Computed values

Q: What does MN15-L give for tetragonal Al2Fe3Ti in #123 (remark: doubtful)?
A: The DOS within ~0.2 eV of EF is 0.769 states/eV per atom and the maximum site-projected spin moment is 2.378 μB.

Task: estimate the HSE06 hybrid DFT result for tetragonal IrV.
Answer: DOS within ~0.2 eV of EF 0.769 states/eV per atom, mean Fermi velocity ⟨vF⟩ 5.814 10⁵ m/s, Hill shear modulus 133.4 GPa, polycrystalline Young's modulus (Hill) 350.7 GPa, C11 541.2 GPa and C12 189.9 GPa

Q: What does v2-sregTM give for tetragonal AlTi5W4 in #123?
A: The DOS within ~0.2 eV of EF is 1.224 states/eV per atom.

Q: What does HSE06 hybrid DFT give for monoclinic Pt3Si (ε_biax = -1.5% in the (001) plane)?
A: The DOS within ~0.2 eV of EF is 0.140 states/eV per atom.

Q: What does DFT (PBEsol) give for tetragonal CoPdTi2 in #123?
A: The DOS within ~0.2 eV of EF is 1.185 states/eV per atom, the mean Fermi velocity ⟨vF⟩ is 2.256 10⁵ m/s, the Hill shear modulus is 46.06 GPa, the polycrystalline Young's modulus (Hill) is 127.5 GPa, the C11 is 244.5 GPa and the C12 is 128.0 GPa.

Q: What does optB88-vdW give for hexagonal CSnY2 in #194?
A: The DOS within ~0.2 eV of EF is 0.377 states/eV per atom.

Q: What does r2SCAN+D3(BJ) give for orthorhombic BaGa5Ir2 in #71 (shear strain of +4.5% between the [001] and [100] directions)?
A: The DOS within ~0.2 eV of EF is 0.404 states/eV per atom, the strain-induced change in total energy is 4.037 meV atom⁻¹ and the shear component of the stress tensor is 1.441 GPa.

Q: What does DFT (PBEsol) give for tetragonal Bi4Sc5Se in #87?
A: The DOS within ~0.2 eV of EF is 0.338 states/eV per atom.